| formula | space group | case | functional | remark | result |
|---|---|---|---|---|---|
| MoO₂Br₂ adsorbed on Mo(110) with a precoverage of 7.1 CH₃ nm⁻² | - | 1.12 nm² cell | optB88-vdW//rev-vdW-DF2 | the same calculation in rev-vdW-DF2 missed its lab check on clean surfaces | adsorption energy (negative if bound) -3.05 eV |
| Al single atom + V_S(top) + V_S(bottom), nearest pair, in free-standing 1T-TiS₂ monolayer | - | - | HSE06+rVV10 on r2SCAN+rVV10 geometries | the same calculation in r2SCAN+rVV10 missed its lab check; the empty opening is metastable | binding energy (at its deepest site, against the free atom, positive if bound) 3.25 eV; energy relative to the free atom (at the transition state for passing through) -1.73 eV; energy relative to an adatom on the pristine sheet (at its deepest site) -0.20 eV; energy relative to an adatom on the pristine sheet (at the transition state for passing through) 1.32 eV |
| reaction AlBr* → Al* + Br* on Al-terminated γ-TiAl(110) | - | - | RPBE//rev-vdW-DF2 | this method puts whole depositions too far uphill | reaction energy (each species adsorbed separately) 0.89 eV |
| monoclinic ZrO₂ | P2₁/c, No. 14 | C–H defect pair (C_{O}–Hᵢ), charge +3, at a 3-fold site of O, C1 symmetry, local vibrational mode: the highest of 5, mainly a stretch of C-H | r²SCAN | - | isotope shift of the harmonic wavenumber (D in place of the defect's H) -828.4 cm-1; harmonic H/D wavenumber ratio (D in place of the defect's H) 1.364; isotope shift of the harmonic wavenumber (¹³C in place of ¹²C at the defect's C) -8.4 cm-1 |
| Si in place of one Mo atom 4.6 Å below the Si-terminated hexagonal MoSi2(10-11) surface | - | - | RPBE on rescaled rev-vdW-DF2 geometries | the same calculation in rev-vdW-DF2 missed its lab check on pure metals | substitution energy (Si taken from solid Si, Mo returned to solid Mo) 4.11 eV |
| β-Ga₂O₃ | C2/m, No. 12 | Li–N defect pair (LiGa–NO), in its lowest form at each charge | DD-r2SCAN | not checked against measurements | relaxation volume (charge +1, Fermi level at the valence band top) 5.4 Å³; relaxation volume (charge +1, Fermi level at the conduction band bottom) 12.5 Å³ |
| amorphous Si₃N₄ with 4.3×10¹⁴ cm⁻² NH₂ and 4.3×10¹⁴ cm⁻² NH | - | reaction N-H* + SiMe3(OMe) → N-SiMe3* + MeOH (SiMe3(OMe) = methoxytrimethylsilane), 1.16 nm² cell, gas at 10 Pa | transition-state theory on ωB97M-V//r2SCAN+rVV10 | r2SCAN+rVV10 missed its lab check on sticking probabilities; a higher saddle may lie on the way; its edge-sharing tetrahedra may be unusually reactive; one patch of a glass that a learned potential made; the slab has a lower form | Arrhenius activation energy of the reaction from the adsorbed state (250 °C) 1.47 eV; log10 of the rate constant of the reaction from the adsorbed state in s⁻¹ (250 °C) -3.8; log10 of the reverse rate constant in s⁻¹ (250 °C) 2.6; log10 of the reaction probability per collision (250 °C) -14.6 |
| Si-I | - | Ta at a substitutional site (TaSi), net spin 0 μB at charge +1 and 1 μB at charge 0 | HSE | one vibration describes it poorly; such values missed their lab check | Huang Rhys factor (charge +1, from the geometry of charge 0) 11; effective phonon energy (charge +1, along the +1/0 configuration coordinate) 12 meV; Huang Rhys factor (charge 0, from the geometry of charge +1) 43; effective phonon energy (charge 0, along the +1/0 configuration coordinate) 12 meV |
| zinc-blende GaP | F4̄3m, No. 216 | native P interstitial (Pᵢ), charge 0, spin 1/2, about Cs symmetry, nucleus: P with 4 Ga at 2.32 to 2.36 Å, 3.79 Å from the atom with the most spin, mean of 2 alike | HSE | the isotropic part lacks core polarization | principal ³¹P hyperfine value (smallest in size) 40.6 MHz; principal ³¹P hyperfine value (middle in size) 40.8 MHz; principal ³¹P hyperfine value (largest in size) 57.7 MHz |
| H⁺ fragment ion production via e⁻ + Sn(O)H → SnO + H⁺ + 2e⁻ in the gas phase | - | - | CCSD(T)//ωB97X-D3(BJ) | not checked against measurements | thermochemical threshold energy at 0 K 14.19 eV |
| the reaction Ru(PhEt)(chd)* → Ru(chd)* + PhEt* on Ru(10-15) | - | PhEt: ethylbenzene, chd: 1,3-cyclohexadiene | RPBE//rev-vdW-DF2 | this method puts whole depositions too far uphill; a bond is so stretched that an adsorbate may be little more than its pieces | reaction energy (each species adsorbed separately) -0.66 eV |
| hydroxylated α-Al₂O₃ substrate, (0001) face, bridging OH site density 15.3 nm⁻² | - | reaction O-H* + SiH2I2 → O-SiH2I* + HI (first ligand exchange), 1.37 nm² cell | ωB97M-V//r2SCAN+rVV10 | not checked against measurements | adsorption energy before reaction (negative if bound) -0.73 eV; reaction energy (from the separated reactants to the separated products) -0.42 eV; reaction energy (from the separated reactants to the separated products, at the best site found) -0.64 eV |